{"formula": "C4H10N2O10Zn", "sg": "C2/c", "case": "(001) surface, outermost layer H, subsurface O and H, from the bulk band edges", "xc": "HSE06", "E_vac − E_VBM [eV]": 8.16}
{"formula": "HgCd2Te2Se", "sg": "Cmc21", "case": "(100) surface, outermost layer Cd, subsurface Te, from the bulk band edges", "xc": "HSE06", "electron affinity χ [eV]": 4.64}